DFT results

When a complex of a Si substitutional on Hf and a C substitutional on O (Si_Hf–C_O) in ordered Hf0.5Zr0.5O2 in Pc, No. 7 (ordered alloy, lowest-energy configuration for each charge state) is calculated with HSE06 (remark: not checked against measurements), the relaxation volume (charge state +2, electron reservoir at the VBM) is -1.8 Å3, the relaxation volume of the defect with charge +2, electron chemical potential at the CBM is 1.7 Å3, the dΔE_f/dε for (001) in-plane biaxial strain (positive in tension), q = +2, ε_F = 0 at the VBM is 138 meV/% and the first derivative of the defect formation energy with respect to tensile strain, [100] uniaxial stress, q = +2, Fermi level pinned at the top of the valence band is -17 meV/%.
When the reaction Ru(acac)3* → Ru(CH3C(O)CHC(CH2)O)(acac)2* + H* on Ru(0001) precovered with 7.5 H per nm² (1.59 nm² cell, acac: acetylacetonate) is calculated with harmonic transition-state theory on RPBE//rev-vdW-DF2 (remark: any barrier to entering the layer is left out; may be too fast, as any rise to the separated fragments isn't counted), the log₁₀ of the reaction probability per gas-surface collision at 300 °C, without blocking by the layer is -25.1.
When the Al(CH3)3 + ScI3 → Al(CH3)3I + ScI2 reaction with all species adsorbed on Al/Sc-terminated Al3Sc(111) is calculated with r2SCAN+rVV10//rev-vdW-DF2 (remark: the same calculation in rev-vdW-DF2 missed its lab check; the saddle is only one stage's, and another may be higher; DFT didn't follow the whole path; the top lies below the separated reactants or products), the transition-state energy relative to the separately adsorbed reactants is 0.77 eV.
When the antiphase domain boundary on (110) in gallium antimonide (GaSb) in F-43m, No. 216 (p-type, carrier concentration 10×10²⁰ cm⁻³) is calculated with PBEsol on r2SCAN geometries (remark: not checked against measurements), the fault energy per unit area is 149 mJ/m².
When low-density a-InGaZnO4 (5.24 g/cm³) with interstitial H (E_F = E_CBM, μ = ½E(H2)) is calculated with HSE06 (remark: a learned potential made the glass; the activation energy is too high, to judge by measurements), the sample-to-sample σ of the lowest-site formation energy plus long-range migration barrier, q = +1 is 0.16 eV.
When cyclo[CH2CH2CH2CH2CH2CH2CHCH] adsorbed on Pt(111) is calculated with rev-vdW-DF2, the change in zero-point energy upon adsorption is 0.02 eV, the net QTAIM charge on the adsorbate is 0.13 e, the ΔΦ upon adsorption (1 adsorbate per 1.29 nm²) is -0.90 eV and the highest unscaled harmonic adsorbate frequency ω_max is 2975 1/cm.
When the reaction SiF3N(CH3)2* → N(CH3)2* + SiF3* on Si-terminated PtSi(011) (axes b < a < c) is calculated with harmonic transition-state theory on rev-vdW-DF2 (remark: this method missed its lab check on barriers), the lg(k_fwd/s⁻¹) at 200 °C is 8.9, the lg(k_fwd/s⁻¹) at 300 °C is 9.5, the lg(k_fwd/s⁻¹) at 400 °C is 9.9, the lg(k_rev/s⁻¹) at 300 °C, site-normalised, unit coverages is 0.4 and the log10 of the reactive sticking coefficient at 300 °C is -2.2.
We ran DD-PBE0 on HSE06 geometries on an interstitial Pt atom (Pt_i) in α-quartz silica in P3221, No. 154 (charge -1, spin 1/2, about C1 symmetry, nucleus: Pt with 1 Si at 2.20 Å and 2 O at 2.34 to 2.35 Å, part of the defect and with the most spin) (remark: transition-metal guests' couplings missed their lab check; this charge is never the stable one; the orbital term is left out, and may be large) and found that its axial hyperfine parameter b for platinum-195 (defined by A∥ = a + 2b) is 129 MHz.